{"formula": "amorphous ZrO2 on an amorphous Al2O3 substrate", "case": "O atom (bonded to 1 H at 1.00 Å and 2 Al at 1.80 to 1.82 Å; bonded to the added H; 2.9 Å into the amorphous Al2O3 from the interface) at interstitial H (charge +1; 2.2 Å into the amorphous Al2O3 from the interface) in a stack", "xc": "HSE06 ΔSCF", "remark": "atoms' shifts narrowly missed their lab check; one small model of the interface; includes a wider rearrangement of the stack", "O 1s chemical shift relative to the same atom in the absence of the defect [eV]": 1.98}
{"formula": "α-cristobalite SiO2(101) surface with 4.9 single silanol groups per nm²", "case": "O atom (in CH4GaO; bonded to H and Ga; accepting an H bond from O) of the adsorbed product of the step O-GaMe2* + H2O → O-GaMe(OH)* + CH4 (earlier: GaMe3 binds at O-H and loses Me as CH4), adsorption density 0.61 nm⁻²", "xc": "r2SCAN ΔSCF on r2SCAN+rVV10 geometries", "remark": "not checked against measurements; the product may have lower forms", "O 1s XPS peak shift in binding energy, referenced to O with 2 bonded H neighbours in H2O vapour [eV]": -2.20, "O 1s CLS in the initial-state approximation, relative to O bonded to 2 H in an isolated H2O molecule [eV]": 0.13, "screening contribution to the O 1s binding energy shift with respect to O bound to 2 H atoms in gaseous H2O [eV]": -2.33}
{"formula": "HfO2/SiO2 on Si(110)", "case": "O atom (bonded to 1 Si at 1.61 Å and 1 Hf at 1.96 Å with an angle of 133°; 0.8 Å into the amorphous SiO2 from the SiO2/HfO2 interface nearest the channel's lower face) in a stack", "xc": "PBEsol ΔSCF on HSE06 geometries", "remark": "atoms' shifts narrowly missed their lab check; one small model of the interface", "O 1s binding energy shift with respect to the average peak position within the amorphous SiO2 on the upper surface of the channel [eV]": -1.17, "initial-state contribution to the O 1s core-level shift relative to the mean line position inside the amorphous SiO2 on the upper face of the channel [eV]": -0.72, "final-state contribution to the O 1s core-level shift relative to the mean line inside the amorphous SiO2 on the upper face of the channel [eV]": -0.45}
{"formula": "amorphous Si3N4 bearing 4.3 NH2 groups and 4.3 NH groups per square nanometer", "case": "O atom (in CH3O3S; bonded to S; one of 2 alike) of reacted MeSO3H (split into CH3O3S (on Si) and H (on N)), adsorption density 0.86 nm⁻²", "xc": "r2SCAN ΔSCF on r2SCAN+rVV10 geometries", "remark": "not checked against measurements; one small patch, and a learned potential made the glass; the surface is metastable, as it has a lower form; other products may be lower", "O 1s BE shift (ref. S-bonded O in MeSO3H gas) [eV]": -1.80, "initial-state part of the O 1s shift (relative to O bonded to S in gaseous MeSO3H) [eV]": -0.59, "final-state (screening) part of the O 1s shift (relative to O bonded to S in gaseous MeSO3H) [eV]": -1.21}
{"formula": "a-InGaZnO4", "case": "O atom (of a hydroxyl; neighbours Zn at 1.96 Å (which has 5 O), Zn at 2.10 Å (4 O), In at 2.25 Å (5 O); H at 0.978 Å; 0.98 Å from the defect) at interstitial H (charge -1; as a hydroxyl; nearest metals Zn at 2.4 Å, In at 2.6 Å, In at 2.6 Å, Zn at 2.8 Å and In at 3.2 Å)", "xc": "HSE06 ΔSCF on r2SCAN geometries", "remark": "a learned potential made the glass; it may ionize in a larger cell; metals trap two of the electrons, and in HSE06 such forms are almost never as stable as charge +1; includes a lasting rearrangement of the glass; without the cell's charged background, about 0.2 eV higher per unit of positive charge", "EB(O 1s) − ⟨EB(O 1s, defect-free film)⟩ [eV]": 1.29}
{"formula": "amorphous mixed oxide of indium, gallium and zinc in the atomic proportions 3:1:1", "case": "O atom (neighbours In at 2.07 Å (which has 5 O), In at 2.11 Å (5 O), In at 2.12 Å (5 O)), undefected host, quenched structure no. 2", "xc": "HSE06 ΔSCF on r2SCAN geometries", "remark": "not checked against measurements; a learned potential made the glass", "EB(O 1s) − ⟨EB(O 1s, defect-free film)⟩ [eV]": -0.44}
{"formula": "corundum (Al2O3)", "case": "Ge substituting for Al, charge -1, atom: O with 3 Al at 1.79 to 1.90 Å and 1 Ge at 2.08 Å, 2.1 Å from the defect", "xc": "PBEsol ΔSCF on r2SCAN geometries", "remark": "such values missed their lab check", "EB(O 1s) − EB(O 1s, perfect crystal) [eV]": -1.25}
{"formula": "amorphous In-Ga-Zn oxide (In:Ga:Zn = 4:2:3)", "case": "O atom (of a hydroxyl; neighbours In at 2.13 Å (which has 5 O), Zn at 2.16 Å (4 O), In at 2.22 Å (5 O); H at 0.976 Å; 0.98 Å from the defect) at interstitial H (charge +1; as a hydroxyl; nearest metals In at 2.6 Å, In at 2.7 Å, Zn at 2.9 Å, In at 3.2 Å and In at 3.3 Å)", "xc": "HSE06 ΔSCF on r2SCAN geometries", "remark": "a learned potential made the glass; without the cell's charged background, about 0.2 eV higher per unit of positive charge", "EB(O 1s) − ⟨EB(O 1s, defect-free film)⟩ [eV]": 1.90}
{"formula": "SiO2 on (11-20) 4H-SiC", "case": "O atom (bonded to 1 C at 1.20 Å; bonded to the added C; 1.8 Å into the amorphous SiO2 from the interface) at interstitial C (charge 0; 0.8 Å into the amorphous SiO2 from the interface) in a stack", "xc": "r2SCAN ΔSCF on HSE06 geometries", "remark": "atoms' shifts narrowly missed their lab check; one small model of the interface; atoms move off their sites", "O 1s core-electron binding energy shift (ΔCEBE), zeroed at the interior average of the amorphous SiO2 film without the defect [eV]": -1.69}
{"formula": "amorphous In-Ga mixed oxide with a molar In-to-Ga ratio of 1:1", "case": "O atom (neighbours Ga at 1.90 Å (which has 5 O), In at 2.10 Å (6 O), In at 2.13 Å (5 O), Ga at 2.24 Å (5 O); 3.43 Å from the defect) at an O vacancy holding one H (charge +1; as H on metal; the missing O was bonded to 1 In and 2 Ga; nearest metals Ga at 1.8 Å, In at 2.0 Å, Ga at 2.7 Å, Ga at 3.0 Å and In at 3.2 Å)", "xc": "HSE06 ΔSCF on r2SCAN geometries", "remark": "not checked against measurements; a learned potential made the glass; without the cell's charged background, about 0.2 eV higher per unit of positive charge", "EB(O 1s) − ⟨EB(O 1s, defect-free film)⟩ [eV]": -0.05}
{"formula": "TiN(001)/a-ZrO2/TiN(001) (+5.2 O/nm²)", "case": "O atom (bonded to 2 Ti at 1.92 to 2.09 Å and 1 Zr at 2.03 Å; 2.5 Å from the defect's centre; 1.8 Å into the amorphous ZrO2 from the electrode's outer plane) at interstitial O (1.7 Å into the amorphous ZrO2 from the electrode's outer plane) in a stack", "xc": "PBEsol ΔSCF on r2SCAN geometries", "remark": "atoms' shifts narrowly missed their lab check; one small model of the interface; includes a wider rearrangement of the stack; atoms move off their sites; the shift's zero is unsure by a few tenths of an eV", "ΔBE(O 1s) vs. the defect-free a-ZrO2 average at 3–5.5 Å from the metal [eV]": -0.41, "initial-state part of the O 1s XPS chemical shift, measured from the mean line position 3–5.5 Å away from the metal in amorphous ZrO2 with the defect absent [eV]": 0.11, "final-state relaxation contribution to the O 1s BE shift relative to the average for atoms 3 to 5.5 Å from the metal in pristine amorphous ZrO2 [eV]": -0.52}
{"formula": "amorphous mixed oxide of indium, gallium and zinc in the atomic proportions 2:1:1", "case": "O atom (of a hydroxyl; neighbours Zn at 2.05 Å (which has 4 O), In at 2.23 Å (6 O), In at 2.25 Å (6 O); H at 0.979 Å; 0.98 Å from the defect) at interstitial H (charge -1; as a hydroxyl; nearest metals In at 2.6 Å, Zn at 2.6 Å, In at 2.6 Å, In at 2.6 Å and Zn at 2.7 Å)", "xc": "r2SCAN ΔSCF", "remark": "a learned potential made the glass; it may ionize in a larger cell; metals trap two of the electrons, and in HSE06 such forms are almost never as stable as charge +1; without the cell's charged background, about 0.2 eV higher per unit of positive charge", "EB(O 1s) − ⟨EB(O 1s, defect-free film)⟩ [eV]": 1.56}